DFT results

Li2CuSb (space group #216), +1% uniaxial deformation along [111] by PBEsol -> hole effective mass (harmonic mean over directions) 0.140 m0, E_strain 0.571 meV atom⁻¹, uniaxial stress (tension positive) 1.357 GPa
MgZn2O3 (space group #119), +1.5% uniaxial deformation along [001] by RPBE+D3 -> hole effective mass (harmonic mean over directions) 0.712 m0
cubic CdF2 by LDA (VWN) -> hole effective mass (harmonic mean over directions) 2.740 m0
NaInSe2 (space group R-3m), on the lattice of NaInS2 by PBEsol -> hole effective mass (harmonic mean over directions) 0.566 m0